DFT results

α-cristobalite SiO2(101) slab terminated by 4.9 single Si–OH groups per nm² of surface, etch step (*O)Si(OH)3 + H2O(g) + NH3(g) → *OH + NH3(g) + Si(OH)4(g) (H2O breaking the last Si-O back bond, with NH3 as the proton's relay; once the site has reacted with 2 H2O), 1.63 nm² cell; HSE06-D3(BJ)//r2SCAN+rVV10; calculated electronic band gap of the thin slab prior to the step, with surface states included 7.71 eV; vacuum-aligned HOMO level of the starting slab -9.18 eV; position of the slab's lowest empty level prior to reaction, with the vacuum level set to zero -1.47 eV; calculated E_LUMO − E_HOMO of the reacted thin slab (surface states counted, any gas product removed) 7.70 eV; highest occupied energy level of the slab relative to vacuum after the reaction step and removal of any gaseous product -9.08 eV; E_LUMO of the reacted slab (E_vac = 0, any gas product removed) -1.37 eV
amorphous InGaZnO4 film surface with an areal OH density of 6.9/nm², bis(ethylcyclopentadienyl)ruthenium adsorbed on a full inhibitor layer of butanethiol (bound by BuSH + OH* → C4H9S* + H2O; 5.2 per nm²), less one molecule per cell,, 1.16 nm² cell; transition-state theory on HSE06-D3(BJ)//r2SCAN+rVV10 (remark: not checked against measurements; one patch of a glass that a learned potential made; the slab has a lower form; with estimated vibrations); Arrhenius activation energy Ea,des for desorption of the intact molecule, T = 250 °C 0.62 eV; log10(k_des/s⁻¹) for molecular desorption at 150 °C 10.8; log10(k_des/s⁻¹) for molecular desorption at 250 °C 12.2
[Hf(C3H6NO2)(OH)3(H2O)] dissolved in water, octahedral, singlet, ligand bound by 1 amine N and 1 carboxyl O; ligand, in any protonation state: β-alaninate; B3LYP-D4/C-PCM with 12 explicit outer waters; average distance from hafnium to the coordinated carboxyl oxygen 2.113 angstrom; mean coordination bond length ⟨Hf–N(amine)⟩ 2.386 angstrom; mean Hf–O(hydroxido) bond length 2.037 angstrom; average Hf–Ow bond distance 2.246 angstrom; H-bond count with outer waters (solute as donor) 4; number of solute–outer water hydrogen bonds with the solute as acceptor 5
TaO(OH)3(H2O)2 + C6H6O2 = Ta(C6H4O2)(OH)3(H2O) + 2 H2O (aqueous), ligand, in any protonation state: catecholate; ωB97M-V/SMD//B3LYP-D4 with 12 explicit outer waters plus a DLPNO-CCSD(T) correction found without them (remark: not checked against measurements, and ωB97M-V/SMD's mean absolute error on binding constants is 1.8 log units); log K at 25 °C 2.4
first transition state of the Si-N bond-breaking wet-etch reaction of Si(NHSiH3)(NH2)2-NHSiH3 (SiN_x cluster model) with aqueous HF2⁻, 3 further explicit waters, etchant at 1 mol/L, associative path; at this point: Si-F forms; ωB97M-V/SMD//B3LYP-D4; Si-N Wiberg bond order (bond to the leaving group) 0.80; IAO charge on the central Si atom 1.75 e; q_IAO(leaving N) -1.18 e; Wiberg index for the partially formed Si-F bond 0.13
dissociative electron capture by gaseous RhCl2Br to give RhClBr⁻ and atomic chlorine; r2SCAN-D4//ωB97X-D3(BJ) (remark: not checked against measurements; a ground state's spin is unsure); thermochemical threshold at 0 K -0.85 eV
CH3NC(CH3)NCH2 adsorbed on Al/Co-terminated CoAl(110); rev-vdW-DF2 (remark: this method missed its lab check); binding energy to the surface (negative if bound) -3.03 eV; formation energy relative to CH4(g), NH3(g) and H2(g) 3.11 eV
gas-phase dissociative ionization e⁻ + MoMeCl → MoMe⁺ + Cl + 2 e⁻; r2SCAN-D4//ωB97X-D3(BJ) (remark: not checked against measurements); thermochemical threshold at 0 K 11.60 eV
amorphous In-Ga-Zn-O (In:Ga:Zn = 1:4:1), O atom (bonded to 2 Ga and 2 Zn at 1.89 to 2.33 Å), defect-free, quenched sample 2; HSE06 on r2SCAN geometries (remark: such values missed their lab check; a learned potential made the glass); ¹⁷O quadrupole coupling constant (C_Q) -3.80 MHz
(4-1-30)-oriented ruthenium metal surface (P6_3/mmc), unreconstructed, terrace ending in a close pair of planes, vicinal to (10-10), lowest-energy edge termination in PBEsol, whose least coordinated atom is Ru with 7 neighbours; PBEsol (remark: not checked against measurements); surface energy per unit area 3.73 J/m2
hydroxylated m-ZrO2(-111) with 4.5 bridging OH/nm², reaction O-H* + MoCl5 → O-MoCl4* + HCl, 1.33 nm² cell, gas at 10 Pa; transition-state theory on HSE06-D3(BJ)//r2SCAN+rVV10 (remark: r2SCAN+rVV10 missed its lab check on sticking probabilities; a lower path may exist; includes a rearrangement of the surface; with estimated vibrations); log10(r_net / s⁻¹) per site at 150 °C, competing reactions neglected -3.0; log10(r_net / s⁻¹) per site at 250 °C, competing reactions neglected 0.1; log10(r_net / s⁻¹) per site at 350 °C, competing reactions neglected 2.1; log10(r_net / s⁻¹) per site at 450 °C, competing reactions neglected 3.5
gas-phase dissociative ionization e⁻ + Zn(EtCp)2 → Zn(EtCp)⁺ + EtCp + 2 e⁻; PBE0-D3(BJ)//ωB97X-D3(BJ) (remark: not checked against measurements); thermochemical threshold at 0 K 9.82 eV
Cu (111), bare, reaction Hthd → thd* + H* (by O-H scission; Hthd = 2,2,6,6-tetramethyl-3,5-heptanedione (enol)), 1.48 nm² cell; rev-vdW-DF2//r2SCAN+rVV10 (remark: not checked against measurements); reaction energy to the adsorbed products, relative to the separated reactants -0.55 eV
Σ73 (830)[001] symmetric tilt grain boundary in fcc Al; RPBE (remark: not checked against measurements); separation energy 1.37 J/m2
silicon carbide (P6_3mc), Ni interstitial at the C-core 90° basal Shockley partial dislocation, 4H polytype, Burgers vector 1/3⟨1-100⟩, line along ⟨11-20⟩, glide plane (0001), core structure: glide set, with the double-period reconstruction, one defect per 12.3 Å of line; r2SCAN (remark: this method missed its lab check in Si); segregation energy to the dislocation for charge state 0, sign chosen so that positive means attraction 2.61 eV; segregation energy to the dislocation for charge state +1, sign chosen so that positive means attraction 3.10 eV
reaction CH2CH(O)CHCH* + O* → CH2CH(O)CHC* + OH* on the Ir(111) surface; harmonic transition-state theory on optB88-vdW//rev-vdW-DF2 (remark: the same calculation in rev-vdW-DF2 missed its lab check on barriers); log10 of the site-normalized forward rate constant in s⁻¹ at unit coverages, 200 °C 1.3; log10 of the site-normalized forward rate constant in s⁻¹ at unit coverages, 300 °C 3.4; log10 of the site-normalized forward rate constant in s⁻¹ at unit coverages, 400 °C 4.8; log10 of the reverse rate coefficient in s⁻¹ per surface site at 300 °C, for unit coverages of the reacting species 2.4